Sb2SSeTe (space group R3m), sheet, 2 layers by r2SCAN+D3(BJ) -> cleavage energy 0.4 J/m2
Ga1 In5 Se6 (space group Cm, No. 8), nanosheet, 2 monolayers by PBE+D3(BJ) -> cleavage energy 0.3 J/m2
gallium(II) sulfide (GaS) (space group R3̄m, No. 166), nanosheet, 1-layer-thick film by PET-OMAD-S+D3(BJ) (machine-learned potential) -> cleavage energy 0.4 J/m2
O6 Pb5 Sn1 (space group Pm, No. 6), nanosheet, 2 monolayers by rVV10 -> cleavage energy 0.5 J/m2
Al1 N2 P1 (space group C2/m, No. 12), nanosheet, 1-layer-thick film by rev-vdW-DF2 -> cleavage energy 0.3 J/m2
orthorhombic Sb2Se3 (space group Pnma), sheet, 2 layers by PET-MAD-S 1.6+D3(BJ) (machine-learned potential) -> cleavage energy 0.4 J/m2
3R-MoSSe (space group R3m, No. 160), nanosheet, 3 monolayers by PBE+D3(BJ) -> cleavage energy 0.6 J/m2
Nb1 S4 Sc1 (space group P2/m, No. 10), nanosheet, 3 monolayers by optB88-vdW -> cleavage energy 0.5 J/m2
NbSnS3Se (space group Cm), sheet, 2 layers by rVV10 -> cleavage energy 0.4 J/m2
Mo1 Re1 S3 Se1 (space group Pm, No. 6), nanosheet, 1-layer-thick film by rVV10 -> cleavage energy 0.5 J/m2
AuAsP2Se7 (space group C2), sheet, 2 layers by PET-OMat-S+D3(BJ) (machine-learned potential) -> cleavage energy 0.4 J/m2
TaSnS3Se (space group Pm), sheet, 2 layers by optB88-vdW -> cleavage energy 0.4 J/m2
α-GeSe (space group Pnma), sheet, 1 layer by LDA (remark: doubtful) -> cleavage energy 0.4 J/m2
Hf2 S6 Zr1 (space group C2/m, No. 12), nanosheet, 1-layer-thick film by SevenNet-l3i5+D3(BJ) (machine-learned potential) -> cleavage energy 0.4 J/m2
2H-molybdenum ditelluride, nanosheet, 3 monolayers by vdW-DF-cx -> cleavage energy 0.4 J/m2
S1 Te1 W1 (space group P6₃mc, No. 186), nanosheet, 1-layer-thick film by MACE-MPA-0+D3(BJ) (machine-learned potential) -> cleavage energy 0.7 J/m2